Simulation summary

Within PBEsol on HSE06 bands + SOC, ScIn2N3 (space group P3m1, No. 156) is found to have a 300 K electron mobility averaged over x, y and z of 1189 cm²/Vs, a μ_e,ab (300 K) of 1313 cm²/Vs, an electron mobility along the c axis at room temperature of 940.1 cm²/Vs, a directionally averaged electron mobility in the plane of the applied strain at room temperature of 1313 cm²/Vs, a μ_n (300 K, normal to strain plane) of 940.1 cm²/Vs and a hole mobility μ_h at room temperature (averaged over directions) of 35.27 cm²/Vs.

AgZn2AlO4 (space group I-42m, No. 121) was studied in PBEsol on HSE06 bands + SOC, where its 300 K electron mobility averaged over x, y and z equals 153.9 cm²/Vs, its μ_e,ab (300 K) equals 160.7 cm²/Vs and its electron mobility along the c axis at room temperature equals 140.3 cm²/Vs.